With r2SCAN+U+rVV10, we obtain for RbTl2TiI6 (space group P1) a modulus of the Ti atomic spin moment with SO coupling of 0.97 Bohr magnetons and a total spin moment M_spin with spin–orbit coupling (SOC) of 1.00 μB per formula unit. With DFT-r2SCAN, we obtain for IrRh3Sr2Sb4 (space group P-4m2) a modulus of the Ir atomic spin moment with SO coupling of 0.18 Bohr magnetons. With r2SCAN+U, we obtain for NpPbNa2Cl8 (space group P2/m) a modulus of the Np atomic spin moment with SO coupling of 2.73 Bohr magnetons and a total spin moment M_spin with spin–orbit coupling (SOC) of 2.87 μB per formula unit. With DFT-r2SCAN, we obtain for HfFeB2 (space group Pnma) a modulus of the Fe atomic spin moment with SO coupling of 1.78 Bohr magnetons and a total spin moment M_spin with spin–orbit coupling (SOC) of 1.79 μB per formula unit. With DFT-r2SCAN, we obtain for TaGd3O7 (space group Cmcm) a modulus of the Gd atomic spin moment with SO coupling of 6.82 Bohr magnetons and a total spin moment M_spin with spin–orbit coupling (SOC) of 6.97 μB per formula unit. Calculations on CuRuTeO6 (space group C2/c) with DFT-r2SCAN yield a modulus of the Cu atomic spin moment with SO coupling of 0.59 Bohr magnetons, a modulus of the Ru atomic spin moment with SO coupling of 1.20 Bohr magnetons and a total spin moment M_spin with spin–orbit coupling (SOC) of 2.99 μB per formula unit. Calculations on PuNa2Br6 (space group Pnnm) with r2SCAN+rVV10 yield a modulus of the Pu atomic spin moment with SO coupling of 3.81 Bohr magnetons and a total spin moment M_spin with spin–orbit coupling (SOC) of 3.86 μB per formula unit. Calculations on Cu2PbTl3F9 (space group C2) with r2SCAN+U yield a modulus of the Cu atomic spin moment with SO coupling of 0.78 Bohr magnetons. Calculations on CuPt6Fe5 (space group Cmmm) with DFT-r2SCAN yield a modulus of the Pt atomic spin moment with SO coupling of 0.43 Bohr magnetons and a total spin moment M_spin with spin–orbit coupling (SOC) of 18.93 μB per formula unit. Calculations on HfMnLiS4 (space group Imma) with DFT-r2SCAN yield a modulus of the Mn atomic spin moment with SO coupling of 3.69 Bohr magnetons. With DFT-r2SCAN, we obtain for CmHP4O12 (space group P-1) a Cm-site μ_spin magnitude (incl. SO coupling) of 6.28 Bohr magnetons and a total spin moment M_spin with spin–orbit coupling (SOC) of 6.84 μB per formula unit. Calculations on SnRhLi4O6 (space group C2) with DFT-r2SCAN yield a modulus of the Rh atomic spin moment with SO coupling of 0.53 Bohr magnetons.